DFT results

MgO6Sc2Si (R-3, no. 148) | mBJ | electron effective mass: 2.92 m0
C4H12Sb10S8 (P-1), at 2 GPa | rVV10 | electron effective mass: 0.64 m0
Ba2LaO6Ta (R-3, no. 148), ε_[1-100] = +1.5%, uniaxial | DFT (r2SCAN) (remark: doubtful) | electron effective mass: 0.77 m0
HLuO (R-3m, no. 166) | DFT (PBEsol) | electron effective mass: 0.70 m0
InS (Pnnm, no. 58), ε_[100] = -3%, uniaxial | DFT (r2SCAN) | electron effective mass: 0.34 m0 [experimental value: unstrained InS (orthorhombic, Pnnm): electron mass = 0.4 m_e]
CaMgTi4O10 (Amm2) | hybrid DFT (HSE06) (remark: doubtful) | electron effective mass: 1.26 m0
Se2SnSr (Cm, no. 8) | vdW-DF | electron effective mass: 0.22 m0
KLiCrO4 (I-4), +2% biaxial strain in the (001) plane | vdW-DF-C09 (remark: doubtful) | electron effective mass: 5.39 m0
GaS2SbSe (Cmc2_1, no. 36) | DFT (r2SCAN) | electron effective mass: 0.59 m0
F8GePb2 (C2/m, no. 12) | DFT (r2SCAN) | electron effective mass: 0.81 m0
CaO3Zn2 (Immm, no. 71), in the SrZn2O3 lattice | DFT (PBEsol) | electron effective mass: 0.25 m0
O3SrTi (I4/m, no. 87) | DFT (PBEsol) | electron effective mass: 1.83 m0 [experimental value: O3SrTi (phase not stated): electron mass = 4.9 m_e (5.3e+20 carriers per cm³, 4.2 K, density-of-states, all ellipsoids, n-type hydrogen-reduced, magnetic susceptibility)]
Mg4Zn3O7 (R3m) | DFT (r2SCAN) | electron effective mass: 0.37 m0
zincblende MgSe (F-43m, no. 216), +2.25% [001]/[110] shear strain | HISS+SOC | electron effective mass: 0.21 m0
C5H3I2N (Fmm2, no. 42), ε_[100] = +1.5%, uniaxial | r²SCAN+D3(BJ) | electron effective mass: 0.88 m0
Ge3Rb2Te5 (C2/m, no. 12) | HISS (remark: doubtful) | electron effective mass: 0.26 m0
Bi2O6SrTi (R3, no. 146), at 3 gigapascals | DFT (PBEsol) (remark: doubtful) | electron effective mass: 1.49 m0
NaLi2LaBi2 (P-3m1) | optB86b-vdW (remark: doubtful: the gap is so narrow that the bands may be inverted) | electron effective mass: 0.40 m0
KAgHgS2 (C2/m) | DFT (PBEsol) | electron effective mass: 0.15 m0
SbScSe3, 2D sheet, biaxially strained in plane by +0.8% | DFT (PBEsol) | electron effective mass: 0.19 m0
Hg2PbTe4Zn (R3m, no. 160) | DFT (LDA) | electron effective mass: 0.11 m0
Bi2O6W (Aea2, no. 41), biaxially strained by -3% in the (001) plane | GAM | electron effective mass: 1.25 m0
Br2HTl (I4/mcm, no. 140) | DFT (PBEsol) | electron effective mass: 0.27 m0
vacancy-ordered double perovskite Rb2SeBr6 (Fm-3m), +2.4% uniaxial strain along [111], other dimensions held | hybrid DFT (HSE06) (remark: doubtful) | electron effective mass: 0.44 m0
Li2Se (Pn-3m) | LDA+SOC | electron effective mass: 0.35 m0
CdO6Sr2U (Fm-3m, no. 225) | PBEsol+U (remark: doubtful) | electron effective mass: 6.07 m0
MgNa2SnS4 (I-4) | DFT (r2SCAN) | electron effective mass: 0.39 m0
Hg3Mg4S6Se (R3m, no. 160) | DFT (PBEsol) | electron effective mass: 0.11 m0
C6H2F4O2 (P2_1/c, no. 14), biaxially strained by +1% in the (010) plane | r²SCAN+D3(BJ) | electron effective mass: 0.62 m0
Na3PS4 (Pmn2_1, no. 31), in the Na3PSe4 lattice | DFT (r2SCAN) | electron effective mass: 0.47 m0
C6Cl6 (P21/c), +1% biaxial strain in the (100) plane | r²SCAN+D3(BJ)-ATM | electron effective mass: 0.80 m0
BaCdO8S2 (R-3, no. 148) | MS-PBEl | electron effective mass: 0.65 m0